DFT results

[r²SCAN] orthorhombic YCo5Ge3 (Cmcm): nearest-neighbour bond length d(Co–Ge) = 2.27 angstrom, first-neighbor distance r(Co–Co) = 2.35 angstrom, nearest-neighbour bond length d(Y–Ge) = 3.03 angstrom
[r²SCAN] tetragonal HfZr9In2 (P4/mmm): first-neighbor distance r(Zr–Zr) = 3.13 angstrom, nearest-neighbour bond length d(Hf–Zr) = 3.17 angstrom, nearest-neighbour bond length d(Zr–In) = 3.17 angstrom
[r²SCAN+U] triclinic CaMn2(P2O7)2 (P1): nearest-neighbour bond length d(P–O) = 1.49 angstrom, nearest-neighbour bond length d(Mn–O) = 1.86 angstrom, nearest-neighbour bond length d(Ca–O) = 2.38 angstrom
[r²SCAN+rVV10] triclinic C13H12Cl2N4OS (P-1): nearest-neighbour bond length d(C–S) = 1.73 angstrom
[r²SCAN+U] triclinic Fe4Ti2O9 (P1): nearest-neighbour bond length d(Ti–O) = 1.83 angstrom, nearest-neighbour bond length d(Fe–O) = 1.93 angstrom
[r²SCAN] tetragonal SrCo4Zn8 (I4/mmm): first-neighbor distance r(Co–Co) = 2.44 angstrom, nearest-neighbour bond length d(Co–Zn) = 2.52 angstrom, first-neighbor distance r(Zn–Zn) = 2.61 angstrom, nearest-neighbour bond length d(Sr–Zn) = 3.00 angstrom
[r²SCAN] orthorhombic LiBaGe2 (Pnma): first-neighbor distance r(Ge–Ge) = 2.47 angstrom, nearest-neighbour bond length d(Li–Ge) = 2.74 angstrom, nearest-neighbour bond length d(Ba–Ge) = 3.39 angstrom
[r²SCAN] monoclinic Ca3Pd2Ge4 (C2/m): nearest-neighbour bond length d(Pd–Ge) = 2.48 angstrom, nearest-neighbour bond length d(Ca–Ge) = 3.05 angstrom
[r²SCAN+U] CuCrF5 (C2/c): nearest-neighbour bond length d(Cu–F) = 1.85 angstrom, nearest-neighbour bond length d(Cr–F) = 1.89 angstrom
[r²SCAN] cubic Pd6In2B (Fm-3m): nearest-neighbour bond length d(Pd–B) = 2.08 angstrom, nearest-neighbour bond length d(Pd–In) = 2.89 angstrom
[r²SCAN+rVV10] orthorhombic BaMnSnS4 (Fdd2): nearest-neighbour bond length d(Mn–S) = 2.37 angstrom, nearest-neighbour bond length d(Sn–S) = 2.38 angstrom, nearest-neighbour bond length d(Ba–S) = 3.23 angstrom
[r²SCAN] orthorhombic Y3MgIn2 (Cmmm): nearest-neighbour bond length d(Y–In) = 3.17 angstrom, nearest-neighbour bond length d(Y–Mg) = 3.25 angstrom
[r²SCAN+rVV10] monoclinic Ag5SbTe4 (C2/m): nearest-neighbour bond length d(Ag–Te) = 2.75 angstrom, nearest-neighbour bond length d(Sb–Te) = 3.10 angstrom
[r²SCAN] orthorhombic BaMgGe2 (Pnma): first-neighbor distance r(Ge–Ge) = 2.60 angstrom, nearest-neighbour bond length d(Mg–Ge) = 2.74 angstrom, nearest-neighbour bond length d(Ba–Ge) = 3.39 angstrom
[r²SCAN+rVV10] ZnIn2S4 (P63mc): nearest-neighbour bond length d(Zn–S) = 2.29 angstrom, nearest-neighbour bond length d(In–S) = 2.44 angstrom
[r²SCAN+rVV10] monoclinic C4H18B2P2 (P2_1/c): nearest-neighbour bond length d(C–H) = 1.09 angstrom, nearest-neighbour bond length d(H–B) = 1.21 angstrom, nearest-neighbour bond length d(C–P) = 1.80 angstrom